Formula; Symmetry; System; Theory; Remark; Result
amorphous InGaZnO4 (cooled at 3 K/ps); -; "O atom (bonded to 2 In, 1 Ga and 1 Zn; 3.86 Å from the defect) at an O vacancy (charge 0; the missing O was bonded to 3 In and 1 Zn; nearest metals Zn at 1.7 Å, In at 1.8 Å, In at 2.6 Å, In at 3.1 Å and In at 3.3 Å)"; LAK on r²SCAN geometries; "such values missed their lab check; a learned potential made the glass"; ¹⁷O quadrupole coupling constant (C_Q) 4.15 MHz
N + Sn system (two neutral atoms in free space); -; lowest-energy state found, with respect to the isolated atoms; scalar-relativistic MP2; not checked against measurements; "V(r = 1 Å) 57.39 eV; V(r = 1.1 Å) 35.08 eV; V(r = 1.2 Å) 20.42 eV; V(r = 1.3 Å) 10.92 eV; V(r = 1.4 Å) 4.923 eV; V(r = 1.5 Å) 1.292 eV"
reaction [TiO(H₂O)₅]²⁺ + C₅H₈O₂ ⇌ [Ti(C₅H₇O₂)(OH)(H₂O)₃]²⁺ + 2 H₂O in aqueous solution; -; ligand, in any protonation state: acetylacetonate; r²SCAN-D4/SMD//B3LYP-D4 with 12 explicit outer waters; not checked against measurements, and ωB97M-V/SMD's mean absolute error on binding constants is 1.8 log units; common logarithm of the reaction equilibrium constant at 25 °C 9.6
gas-phase reaction InH2(NH2) → InH2 + NH2; -; -; a collision-limit estimate on ωB97M-V//PBE0-D3(BJ); not checked against measurements; "log10 of the upper limit to the high-pressure-limit rate constant (s⁻¹) at 200 °C -18.4; log10 of the upper limit to the high-pressure-limit rate constant (s⁻¹) at 300 °C -12.2; log10 of the upper limit to the high-pressure-limit rate constant (s⁻¹) at 400 °C -7.8"
diamond-cubic germanium; Fd3̄m; Cᵢ diffusion, path: the lowest for long-range travel, charge 0; DFT-r2SCAN; this method missed its lab check; "migration volume ΔVm = ∂Em/∂P 3.2 Å3; lowest slope of migration energy vs. tensile biaxial strain in the (001) plane among hop orientations -41 meV/%; maximum ∂Em/∂ε_biax over orientations, (001) plane, tensile strain positive 27 meV/%; lower limit over orientations of the slope of hopping barrier versus tensile strain, uniaxial loading along [110] -66 meV/%; upper limit over orientations of the slope of hopping barrier versus tensile strain, uniaxial loading along [110] 29 meV/%"
elementary step AlHF* + * → AlF* + H* on Mo(110); -; -; optB88-vdW//rev-vdW-DF2; the same calculation in rev-vdW-DF2 missed its lab check; intrinsic activation energy of the surface step, from the adsorbed reactant 0.05 eV
bond breaking in a free SI molecule to give neutral S and I atoms; -; -; PBE0-D3(BJ)//ωB97X-D3(BJ); not checked against measurements; BDE at 0 K 2.34 eV
wurtzite Al0.67Sc0.33N with O on 6.25% of the anion sites and compensating vacancies on 2.08% of the cation sites; -; stress-free, one quasi-random Al31Sc16N45O3 cell, uniform polarization reversal through the layered hexagonal structure; DFT-r2SCAN; not checked against measurements; "transition-state energy for polarization switching, relative to the initial polar state 101.7 meV per formula unit; E_reversed − E_initial (dopants fixed in place) 8.6 meV per formula unit"
thermal ALD of Rh on Rh(111) from Rh(EtCp)(chd), then H2O2; -; doses: 10 Pa for 2 s then 100 Pa for 10 s, with 5 s purges, chd: 1,3-cyclohexadiene; a mean-field microkinetic model on rev-vdW-DF2 (worse than guessing on published processes); "this model missed its lab check; depends on steps whose barriers are unknown; the model has no sink for the precursor's carbon, so any that stays limits growth; no growth of Rh, with solid C favoured; that may be false, as this functional puts deposition too far uphill"; net Rh GPC at 100 °C 0.00 atoms/nm²
gas-phase reaction Si(OEt)4 + H2O → Si(OH)(OEt)3 + EtOH; -; -; transition-state theory on r²SCAN-D4//PBE0-D3(BJ); "not checked against measurements; the barrier from the reactants' complex may be much higher"; "log10 of the pseudo-first-order rate coefficient (s⁻¹) at 200 °C under 100 Pa of the co-reactant -7.0; log10 of the pseudo-first-order rate coefficient (s⁻¹) at 300 °C under 100 Pa of the co-reactant -5.4; log10 of the pseudo-first-order rate coefficient (s⁻¹) at 400 °C under 100 Pa of the co-reactant -4.3"
m-hafnium dioxide; -; carbon substituting for oxygen paired with titanium substituting for hafnium (CO–TiHf), charge +2, at a 3-fold site of O, C1 symmetry, local vibrational mode: the only one; DFT-r2SCAN; its lab check passed, but had no case like this; "harm. freq. 900 1/cm; harmonic frequency with ¹³C substituted for ¹²C at the defect C atom 876 1/cm"
polar dissociation of an isolated Ta(SiH₃)F₄ molecule to Ta(SiH₃)F₃⁺ and F⁻ by electron impact; -; -; r²SCAN-D4//ωB97X-D3(BJ); not checked against measurements; thermochemical onset at 0 K 9.98 eV
amorphous Si₃N₄ film surface with NH₂ and NH site densities of 4.3 and 4.3 nm⁻², respectively; -; "reaction [C5H7O2]* + HfCp(OMe)3 → OMe* + [C5H7O2]Hf(C5H5)(OMe)2 (HfCp(OMe)3 = (cyclopentadienyl)trimethoxohafnium) at a full inhibitor layer of acetylacetone (enol) (bound by Hacac + NH2* → C5H7O2* + NH3; 3.4 per nm²), less one molecule per cell,, 10 Pa gas pressure, 1.16 nm² cell"; transition-state theory on ωB97M-V//r²SCAN+rVV10; "not checked against measurements; an unconfirmed saddle; its edge-sharing tetrahedra may be unusually reactive; one patch of a glass that a learned potential made; the slab has a lower form; with estimated vibrations"; log10 k_fwd (k_fwd in s⁻¹, adsorbed reactant) at 250 °C -12.5
Hf in place of one Cu atom 2.5 Å below the Cu(110) surface; -; -; rev-vdW-DF2; this method missed its lab check on pure metals; "E_sub (Hf replacing Cu, solid Hf and Cu as references) 0.00 eV; segregation energy relative to the equivalent site 3.7 Å below the surface (negative if this site is favored) -0.29 eV"
periclase (magnesia); -; boron substituting for magnesium (BMg), q = -1, B relaxed off-site, no electron–phonon scattering, defect density 1e20 cm⁻³; r²SCAN + T-matrix and Boltzmann transport; "this method missed its lab check on dopants that give free carriers; the defect's scattering is probably a little low"; "decrease in the lattice contribution to the thermal conductivity at 300 K 33 %; 1/κ_defective − 1/κ_pristine at 300 K 9.0 m K/kW"
an O vacancy near the interface of amorphous ZrO2 on amorphous Al2O3; -; 5.4 Å into the amorphous ZrO2 from interface 1, at a site bonded to 3 Zr; DFT-HSE06; "one site in one model; a lower structure may be missing; this method missed its lab check"; defect effective U parameter centered on charge state +1 -0.21 eV
Ge–O bond cleavage in Ge(OH)₃-OSiH₃ (a cluster model of SiGe oxide) by HBr in aqueous solution; -; 3 additional explicit water molecules, 1 M preassociated etchant, associative pathway; ωB97M-V/SMD//B3LYP-D4; this method missed its lab check; "G_rel of the reactant complex (RC) at 25 °C, with the infinitely separated reactants set to zero 16.2 kJ/mol; ΔG of the adduct intermediate with respect to the separate reactants at 25 °C 41.5 kJ/mol; ΔG of TS2 vs. separated reactants (Ge–O cleavage, 25 °C) 43.4 kJ/mol; ΔG(separated reactants → product complex) at 25 °C 25.7 kJ/mol"
sapphire (aluminium oxide); -; ruthenium substituting for aluminum (RuAl), q = -1, defect density 1×10²⁰ cm⁻³, without phonon-carrier scattering, orientational average; r²SCAN + T-matrix and Boltzmann transport; "this method missed its lab check on dopants that give free carriers; the defect's scattering is probably a little low"; lattice thermal conductivity κL at 300 K including only the force-constant perturbation of the defect 34.2 W m⁻¹ K⁻¹
elementary step C₂H₄* + * → CH₂CH* + H* on Pt(111); -; -; r²SCAN+rVV10//rev-vdW-DF2; the same calculation in rev-vdW-DF2 missed its lab check; "intrinsic activation energy of the surface step, from the adsorbed reactant 0.63 eV; saddle-point energy with respect to the gaseous reactant -1.14 eV"
amorphous In-Ga-Zn oxide (In:Ga:Zn = 3:1:1); -; "Zn atom (bonded to 5 O; 3.83 Å from the defect) at interstitial H (charge -1; as a hydroxyl; nearest metals In at 2.5 Å, Zn at 2.7 Å, In at 2.7 Å, In at 2.8 Å and In at 3.1 Å)"; HSE06 on r²SCAN geometries; "such values missed their lab check; a learned potential made the glass; it may ionize in a larger cell; metals trap two of the electrons, and in HSE06 such forms are almost never as stable as charge +1; includes a lasting rearrangement of the glass"; C_Q(⁶⁷Zn) 28.6 MHz
non-crystalline SiO₂ with 1 mol of OH per 6 mol of Si (simulation cell Si₃₆O₇₅H₆); -; reaction Si-OH + HCl → Si-Cl + H2O of one molecule with one Si-OH bond, at one 1.62 Å bond picked for a low product, with the attacked Si bonded to 4 O, and the leaving O to 1 H and 1 Si at an angle of 124° to the bond, at the transition state; r²SCAN+rVV10; the glass is a bond-switching model; "QTAIM charge of the attacked Si center 3.22 e; atoms-in-molecules (AIM) net charge of the leaving oxygen -1.41 e; Bader charge of the chlorine from the molecule -0.72 e; transferred-H Bader charge 0.67 e"
clean (0001) surface of ruthenium; -; "reaction Ru(tmm)(CO)3 → C7H5O3Ru* + H* (by C-H scission; Ru(tmm)(CO)3 = tricarbonyl(trimethylenemethane)ruthenium) at a full inhibitor layer of methanethiol (bound by MeSH → CH3S* + ½ H2; 6.3 per nm²), 10 Pa gas pressure, 1.57 nm² cell"; transition-state theory on r²SCAN+rVV10; "not checked against measurements; an unconfirmed saddle; the inhibitors move aside, over an unknown barrier; with estimated vibrations"; "log10 of the pre-exponential factor for the reaction from the adsorbed state in s⁻¹ at 250 °C 12.5; log10 k_fwd (k_fwd in s⁻¹, adsorbed reactant) at 250 °C -7.6"
L12 ScGa₃; Pm3̄m; -; PBEsol + Boltzmann transport; the same calculation in r2SCAN missed its lab check; "resistivity due to electron-phonon scattering at 295 K 11.8 μΩ·cm; resistivity due to electron-phonon scattering at 373 K 15.1 μΩ·cm; resistivity due to electron-phonon scattering at 673 K 26.8 μΩ·cm"
V_O in a-In-Ga-Zn-O (In:Ga:Zn = 2:3:1); -; structure 3, 174 atoms per cell, EF = EC, μ = ½E(O₂); HISS; "a learned potential made the glass; not checked against measurements"; "formation energy at the most stable site in charge state +2 3.11 eV; formation energy at the most stable site in charge state 0 2.58 eV"